compound	space group	case	functional	remark	log10 diffusivity (m²/s, T = 100 °C)	log10 diffusivity (m²/s, T = 400 °C)	log10 diffusivity (m²/s, T = 800 °C)	apparent activation energy of the diffusion coefficient at 400 °C [eV]	log₁₀ of the diffusivity prefactor in m²/s at 400 °C
Ru2Al3	#139	O interstitial migration, direction of minimum diffusion coefficient: [001]	r²SCAN+rVV10 + harmonic transition-state theory on rescaled r²SCAN geometries and vibrations	not checked against measurements	-39.5	-24.6	-17.6	2.48	-6.0
Rh (rhodium)	#225	N interstitial migration	r²SCAN + harmonic transition-state theory	this method missed its lab check on diffusivities	-23.0	-15.5	-12.1	1.23	-6.3